Simulation summary

[DFT-r2SCAN] cubic aluminum arsenide (AlAs) (space group F-43m), under uniaxial compression along [110], all other stress components relaxed: true compressive stress at 12% compression = 19.0 GPa
[DFT-r2SCAN] TiAl (space group P4/mmm), L10 structure, in compression along [110], other stresses relaxed: true compressive stress at 0.8% compression = 1.39 GPa, true compressive stress at 2% compression = 3.64 GPa, true compressive stress at 4% compression = 7.86 GPa, true compressive stress at 6% compression = 12.7 GPa, true compressive stress at 8% compression = 18.0 GPa, true compressive stress at 10% compression = 23.8 GPa
[DFT-PBEsol] cubic zirconium nitride (ZrN) (space group Fm-3m), under uniaxial compression along [111], all other stress components relaxed: true compressive stress at 12% compression = 40.2 GPa, true compressive stress at 14% compression = 45.7 GPa, true compressive stress at 16% compression = 50.6 GPa, true compressive stress at 18% compression = 53.5 GPa, true compressive stress at 20% compression = 53.9 GPa, true compressive stress at 22% compression = 52.1 GPa
[DFT-PBEsol] hexagonal tungsten carbide (WC) (space group P-6m2), WC structure, under uniaxial compressive stress along [2-1-10] (remark: past the first instability in r2SCAN): true compressive stress at 21% compression = 215.8 GPa
[RPBE] ZnO (space group P63mc), wurtzite structure, in compression along [2-1-10], other stresses relaxed (remark: past the first instability in r2SCAN): true compressive stress at 26% compression = 60.8 GPa, true compressive stress at 28% compression = 73.0 GPa, true compressive stress at 30% compression = 87.8 GPa
[RPBE] Ru (space group Fm-3m), in compression along [110], other stresses relaxed (remark: the structure may change to another form before the highest stress; past the first instability in r2SCAN): true compressive stress at 16% compression = 103.5 GPa, true compressive stress at 17% compression = 105.1 GPa, true compressive stress at 18% compression = 112.3 GPa, true compressive stress at 20% compression = 132.4 GPa, true compressive stress at 22% compression = 160.2 GPa, true compressive stress at 24% compression = 194.2 GPa
[RPBE] cubic scandium trialuminide (Al3Sc) (space group Pm-3m), L1_2 ordered cubic structure, compression along [111] under uniaxial stress (other components relaxed) (remark: past the first instability in r2SCAN): true compressive stress at 14% compression = 30.3 GPa, true compressive stress at 16% compression = 33.3 GPa, true compressive stress at 18% compression = 36.4 GPa, true compressive stress at 19% compression = 37.6 GPa, true compressive stress at 20% compression = 37.1 GPa, true compressive stress at 22% compression = 31.5 GPa
[DFT-PBEsol] cubic boron arsenide (BAs) (space group F-43m), under uniaxial compression along [100], all other stress components relaxed: true compressive stress at 24% compression = 29.2 GPa, true compressive stress at 26% compression = 28.9 GPa, true compressive stress at 28% compression = 28.5 GPa